| crystal | case | theory | remark | distance between the two bonded oxygen atoms [Å] | maximum harmonic wavenumber ν̃_max of the defect atoms, host held fixed [cm^-1] | mean Bader atomic charge QB of the specified O atoms [e] |
|---|---|---|---|---|---|---|
| O at an interstitial site in amorphous InGaZnO4 formed by cooling at 270 K/ps | charge 0, as a peroxide ion, with O bonded to Zn at 1.91 Å, Zn at 1.98 Å, and O bonded to Ga at 1.91 Å, Zn at 2.16 Å | r2SCAN | a learned potential made the glass | 1.481 | 886 | -0.70 |